Computed values

tetragonal Fe2YGe2 (No. 139) (lattice parameters set to YPt2Ge2 values) was studied in r2SCAN+rVV10, where its density of states within about 0.2 eV of the Fermi energy equals 0.726 states/eV per atom, its degree of spin polarisation around EF equals -55.55 % and its largest local magnetic moment (spin contribution) equals 2.805 μ_B.
Within vdW-DF3-opt1, L12 Ru3Nb (+2.4% [110] uniaxial strain, lateral dimensions fixed) is found to have a density of states within about 0.2 eV of the Fermi energy of 1.187 states/eV per atom and an average band velocity magnitude at EF of 4.547 10⁵ m/s.
Within r2SCAN meta-GGA, hexagonal Ni3Hf3Ge2Si (No. 189) ((10-10) plane strained biaxially by +3.6%) is found to have a density of states within about 0.2 eV of the Fermi energy of 0.453 states/eV per atom and an avg. in-plane stress (+ = tension) of 8.665 GPa.
Within r2SCAN meta-GGA, rhombohedral Ga2Hf5C3 (No. 166) ((10-10) plane strained biaxially by +1.6%) is found to have a density of states within about 0.2 eV of the Fermi energy of 0.245 states/eV per atom, a ΔE vs. the undeformed cell of 8.544 meV per atom and an avg. in-plane stress (+ = tension) of 5.440 GPa.
trigonal Pt2VS6 (No. 164) was studied in rev-vdW-DF2, where its density of states within about 0.2 eV of the Fermi energy equals 0.290 states/eV per atom, its degree of spin polarisation around EF equals 71.31 %, its largest local magnetic moment (spin contribution) equals 1.211 μ_B, its E_MAE (easy axis > 0) equals 0.013 meV per atom, its uniaxial magnetocrystalline anisotropy constant Ku (positive for easy axis) equals 0.111 MJ/m³ and its orbital magnetic moment of the most magnetic element equals -0.024 μ_B.
Within LDA (VWN), tetragonal PdZn6Co (No. 123) (external pressure of 20 GPa) is found to have a density of states within about 0.2 eV of the Fermi energy of 0.455 states/eV per atom.
Within WC, hexagonal BiGaBa6Sb (No. 174) is found to have a density of states within about 0.2 eV of the Fermi energy of 1.082 states/eV per atom.
Within v2-sregTM, orthorhombic nickel trialuminide (NiAl3) (No. 47) ((010) plane strained biaxially by -1.6%) is found to have a density of states within about 0.2 eV of the Fermi energy of 0.413 states/eV per atom and an average band velocity magnitude at EF of 7.103 10⁵ m/s.